Simulation summary

- monoclinic Bi2PdZrO6 (C2, #5), Al dopant on a Zr site, optimal growth conditions for forming the defect: r²SCAN with HSE06 band edges (remark: further charges may be stable) formation energy in the -1 charge state with the Fermi level at the valence band maximum 1.25 eV
- Cu2O3 (Fdd2), Cl on O's site, site 8a at 0 0 0.08, in equilibrium with the phases into which the crystal would decompose: r²SCAN with HSE06 band edges (remark: further charges may be stable) formation energy in the +1 charge state with the Fermi level at the valence band maximum 1.13 eV
- ErMoO4F (P21/c), interstitial H, in the growth that favours it most: r²SCAN with HSE06 band edges formation energy in the +1 charge state with the Fermi level at the valence band maximum -2.68 eV, formation energy in the 0 charge state with the Fermi level at the valence band maximum 1.13 eV, formation energy in the -1 charge state with the Fermi level at the valence band maximum 6.58 eV
- monoclinic Pb3GeO5 (P2_1, #4), missing O atom, 2a site (0.12, 0.69, 0.89), most favorable growth conditions for the defect: r²SCAN with HSE06 band edges formation energy in the +2 charge state with the Fermi level at the valence band maximum -2.45 eV, formation energy in the +1 charge state with the Fermi level at the valence band maximum -0.79 eV, formation energy in the 0 charge state with the Fermi level at the valence band maximum 0.95 eV, formation energy in the -1 charge state with the Fermi level at the valence band maximum 4.09 eV, formation energy in the -2 charge state with the Fermi level at the valence band maximum 7.24 eV
- cubic ordered Cd0.25Zn0.75Te (P-43m, #215), F dopant on a Te site, optimal growth conditions for forming the defect: r²SCAN+rVV10 with HSE06 band edges formation energy in the +1 charge state with the Fermi level at the valence band maximum 0.81 eV, formation energy in the 0 charge state with the Fermi level at the valence band maximum 2.23 eV, formation energy in the -1 charge state with the Fermi level at the valence band maximum 3.04 eV, formation energy in the -2 charge state with the Fermi level at the valence band maximum 5.49 eV, formation energy in the -3 charge state with the Fermi level at the valence band maximum 7.56 eV
- orthorhombic Ta2Sb2S7 (Imm2, #44), Cl dopant on a S site, defect at 4d (0, 0.39, 0.58), synthesis conditions under which it forms most readily: r²SCAN+rVV10 with HSE06 band edges (remark: further charges may be stable) formation energy in the +1 charge state with the Fermi level at the valence band maximum 0.64 eV, formation energy in the 0 charge state with the Fermi level at the valence band maximum 1.28 eV
- monoclinic BaSrMgSi2O7 (P2_1, #4), K dopant on a Ba site, optimal growth conditions for forming the defect: r²SCAN with HSE06 band edges (remark: further charges may be stable) formation energy in the 0 charge state with the Fermi level at the valence band maximum 1.33 eV, formation energy in the -1 charge state with the Fermi level at the valence band maximum 2.92 eV
- Mg3N2 (Ia-3), S on N's site, site 8a at 0 0 0, in the growth that favours it most: r²SCAN with HSE06 band edges formation energy in the +1 charge state with the Fermi level at the valence band maximum -1.21 eV, formation energy in the 0 charge state with the Fermi level at the valence band maximum 1.51 eV